Calculated properties

## alpha-quartz germanium dioxide, point defect Ru_{Ge}
DD-RSH-CAM results
nearest-neighbor Ru-O distance (charge state -3): 1.91 Å
magnitude of the Ru displacement from its lattice site for defect charge -3: 0.60 Å

## HCl adsorbed on the clean Nb(110) surface, coverage 0.81 per nm², reacted: split into Cl (on Nb) and H (on Nb), 1 Cl-H bond opened
r2SCAN+rVV10 results
remark: this method missed its lab check; other products may be lower
ΔE_ads, reactive, from the gas phase (exothermic < 0): -3.89 eV

## amorphous SiO2 of low density, one Cl2 molecule
transition-state theory on r2SCAN+rVV10 results
remark: not checked against measurements; the glass is a bond-switching model; uncertain by an order of magnitude or more; a real film may be far more permeable
lg P at 200 °C (permeability P in mol/(m·s·Pa), dilute permeant, median over 5 cells): -14.7
lg P at 400 °C (permeability P in mol/(m·s·Pa), dilute permeant, median over 5 cells): -14.7
lg P at 900 °C (permeability P in mol/(m·s·Pa), dilute permeant, median over 5 cells): -14.6

## low-density a-InGaZnO4 (ρ = 4.75 g/cm³), O atom (bonded to 2 Ga and 1 Zn; 2.99 Å from the defect) at an O vacancy (charge +2; the missing O was bonded to 3 In and 1 Ga; nearest metals In at 2.4 Å, In at 2.6 Å, Ga at 2.7 Å, In at 3.0 Å and Zn at 3.6 Å)
r2SCAN results
remark: not checked against measurements; a learned potential made the glass; the structure isn't a minimum in HSE06; includes a lasting rearrangement of the glass; without the cell's charged background, about 0.2 eV higher per unit of positive charge; with the core hole its sign may differ
initial-state O 1s core-level shift (CLS) from the mean O binding energy in the defect-free film: 0.21 eV
O 1s binding energy shift without final-state effects, relative to the same atom in the absence of the defect: 0.05 eV

## pristine Al(111), C atom (in C8H10O2Ru; bonded to O and Ru; one of 2 alike) of the adsorbed product of the step Ru(dmbd)(CO)3 → Ru(dmbd)(CO)2* + CO* (dmbd = 2,3-dimethylbutadiene), surface coverage 0.91 nm⁻²
r2SCAN ΔSCF on r2SCAN+rVV10 geometries results
remark: not checked against measurements; the product may have lower forms
C 1s XPS chemical shift vs. C bonded to O and Ru in the free Ru(dmbd)(CO)3 molecule, corrected by adding the bare surface's work function: -2.30 eV
initial-state part of the C 1s shift (relative to C bonded to O and Ru in gaseous Ru(dmbd)(CO)3, after adding the adsorbate-free surface's work function): 0.41 eV
final-state (screening) part of the C 1s shift (relative to C bonded to O and Ru in gaseous Ru(dmbd)(CO)3, after adding the adsorbate-free surface's work function): -2.71 eV

## gas-phase ion-pair dissociation e⁻ + CH2(SiCl3)2 → SiCl3CH2SiCl2⁺ (rearranged) + Cl⁻ + e⁻, parent molecule: bis(trichlorosilyl)methane
CCSD(T)//ωB97X-D3(BJ) results
remark: not checked against measurements
0 K thermochemical threshold energy: 7.95 eV

## N_i (within the layer) in free-standing single-layer MoSi2N4
rev-vdW-DF2 results
remark: the same atoms are lower as another defect; such values missed their lab check
donor level (+/0) above E_v: 0.01 eV
donor level (+/0) below E_c: 1.76 eV
charge-state transition energy E(+1/0) on the absolute vacuum scale: -5.57 eV
acceptor level (0/-) above E_v: 0.71 eV
acceptor level (0/-) below E_c: 1.06 eV
charge-state transition energy E(0/-1) on the absolute vacuum scale: -4.88 eV

## Os (osmium) [P63/mmc, hexagonal], freestanding 1.9-nm-thick (10-10)-oriented thin film, 16 atomic layers, both surfaces Os-terminated and cleaved 0.79 Å above the next layer, T = 300 K, transport along [0001]
PBEsol on rescaled r2SCAN geometries results
remark: not checked against measurements; functionals differ widely on its moments
ballistic conductance per unit width: 22.9 G₀/nm
conductance per unit cross-section in the ballistic limit: 0.938 ×10¹⁵ S/m²
ballistic G/A as a fraction of the bulk value: 0.649
conductivity relative to bulk at the same constant relaxation time: 0.450

## CuInP2S6 monolayer (CuInP2S6-type), initially polar structure relaxed under +1% biaxial strain, P pointing up
r2SCAN+rVV10 results
remark: this method missed its lab check
height of the mobile cation above the layer's middle: 1.358 Å

## H-loss channel forming RuH(PF3)4⁻ in DEA to gaseous RuH2(PF3)4
ωB97M-V//ωB97X-D3(BJ) results
remark: not checked against measurements
0 K thermochemical threshold energy: -0.17 eV

## bare TiN(100), HfCl4 adsorbed on a full inhibitor layer of butylphosphonic acid (bound by BuPO3H2 → PC4H10O3* + ½ H2; 5.6 per nm²), less one molecule per cell,, 1.78 nm² cell
rev-vdW-DF2//r2SCAN+rVV10 results
remark: not checked against measurements
molecular adsorption energy (negative if bound): -0.38 eV

## Si2H6* → 2 SiH3* on the Si-terminated PtSi(011) surface (b < a < c)
rev-vdW-DF2 results
Si–Si separation in the transition state of the bond undergoing scission: 2.54 Å
rigid-slab imaginary frequency at the first-order saddle point, given as a positive number: 207 cm-1
net Bader charge of the adsorbate at the transition state: 0.14 e
ZPE correction to E_a,fwd: -0.04 eV

## tetragonal (P42/nmc) ZrO2 with Sr on 6.25% of the cation sites and compensating vacancies on 3.12% of the O sites, clamped to the polar phase's (001) plane at -2% biaxial strain, in its own lowest orientation, one quasi-random Zr30Sr2O62 cell
r2SCAN+rVV10 results
remark: not checked against measurements
mean optical dielectric constant: 4.99

## Fe(acac)3 adsorbed on hydroxylated α-Al2O3(0001), with 15.3 bridging OH per nm², coverage 0.73 per nm², intact
r2SCAN+rVV10 results
remark: not checked against measurements
adsorbate binding energy E_b (more negative = stronger binding): -1.31 eV

## A-type lanthanum oxide, point defect V_{La}, total spin moment of 1 μB in the 0 charge state and 0 μB in the -1 charge state, with a metastable structure in the 0 charge state
HISS results
remark: the same atoms are lower as another defect; the host itself traps this carrier about as well; this method missed its lab check
acceptor level (0/-) above E_v: 1.25 eV
acceptor level (0/-) below E_c: 4.64 eV

## surface reaction Mo(cyclo[CCHCHCHCH])(CH2CHCH2)(CO)2_ads → Mo(CH2CHCH2)(CO)2_ads + cyclo[CCHCHCHCH]_ads on Mo(321)
harmonic transition-state theory on r2SCAN+rVV10//rev-vdW-DF2 results
remark: the same calculation in rev-vdW-DF2 missed its lab check on barriers; the saddle has no imaginary mode on a rigid slab
log10 of the forward rate constant in s⁻¹ at 200 °C: 3.2
log10 of the forward rate constant in s⁻¹ at 300 °C: 4.9
log10 of the forward rate constant in s⁻¹ at 400 °C: 6.1
log10(k_rev/s⁻¹) at 300 °C, per site at unit coverages: -2.4

## the sublimation AlCl3(s) → AlCl3(g), layered structure, space group C2/m, 2 formula units per primitive cell
rev-vdW-DF2 results
remark: this method missed its lab check on differences between like compounds; this functional's sublimation energies depend on the pseudopotentials
sublimation energy at 0 K without ZPE: 129.3 kJ mol⁻¹
ΔH_subl at T = 298 K: 125.0 kJ mol⁻¹

## interstitial S at the asymmetric 70° grain boundary (10 -6 -4 1)/(8 -6 -2 -9) in hcp Ru, site ranked 55 of 76 from the most stable by a learned potential, 0.99 solute atoms per nm²
RPBE results
remark: not checked against measurements
segregation energy E_seg, referenced to the lowest-energy site in bulk Ru (negative means segregation is favorable): -0.94 eV

## cleavage of iodine from surface-bound SiI4, with SiI3 and I both staying adsorbed, on TaSi2(10-12) terminated by silicon
harmonic transition-state theory on rev-vdW-DF2 results
remark: this method missed its lab check on barriers; the surface itself rearranges; it probably has a faster way to split
log10(k_rev/s⁻¹) at 300 °C, per site at unit coverages: -2.5

## a-In–Ga–Zn–O with cation ratio In:Ga:Zn = 10:1:1, In atom (bonded to 6 O at 2.13 to 2.22 Å), non-defective cell, melt-quench realization 3
r2SCAN results
remark: such values missed their lab check, which had only other elements; a learned potential made the glass
¹¹⁵In NQCC (C_Q): 142 MHz
EFG tensor asymmetry: 0.41

## TaC (tantalum carbide) [Fm-3m, cubic], vacancy-mediated Ge diffusion, on the C sublattice, in a pair with one C vacancy
PBEsol on r2SCAN geometries results
remark: the same calculation in r2SCAN missed its lab check
activation energy for diffusion with a frozen-in vacancy concentration: 3.66 eV

## dissociative electron attachment to gas-phase AcOH yielding H⁻ and CH2C(O)OH, parent molecule: acetic acid
ωB97M-V//ωB97X-D3(BJ) results
remark: not checked against measurements
0 K thermochemical threshold energy: 3.42 eV

## cyclo[CH2CH2CH2CH2CH](ads) on Al3Sc(111), Al/Sc-terminated
r2SCAN+rVV10//rev-vdW-DF2 results
remark: the same calculation in rev-vdW-DF2 missed its lab check
ΔE_f [CH4(g)/H2(g) reference]: 4.02 eV

## V_Si near the interface of a pseudomorphic Si0.75Ge0.25 epilayer on Si(001), 2.1 Å inside the Si0.75Ge0.25 layer from interface no. 1, 4-fold Si coordination
r2SCAN results
remark: one site in one model; a nearby site is lower; a lower state of another sort isn't counted; the same calculation in HSE06 missed its lab check
U_eff = E(q+1) + E(q−1) − 2E(q) at q = +1: 0.03 eV
U_eff = E(q+1) + E(q−1) − 2E(q) at q = 0: 0.58 eV
U_eff = E(q+1) + E(q−1) − 2E(q) at q = -1: 0.07 eV